formula & case & theory & remark & shift in the O K-edge absorption threshold with respect to the same atom without the defect [eV] & O K-edge absorption centroid shift relative to the same atom without the defect [eV] \\
\hline
reduced-density amorphous InGaZnO4 (ρ = 5.53 g cm⁻³) & O atom (neighbours Ga at 1.81 Å (which has 4 O), Zn at 1.99 Å (4 O), In at 2.06 Å (4 O); 1.8 Å from the defect) at an O vacancy (charge +2; the missing O was bonded to 3 In and 1 Ga; nearest metals Ga at 2.1 Å, In at 2.4 Å, In at 2.4 Å, In at 2.6 Å and In at 3.1 Å) & r2SCAN with a full core hole & such values missed their lab check; a learned potential made the glass & 0.69 & -0.12 \\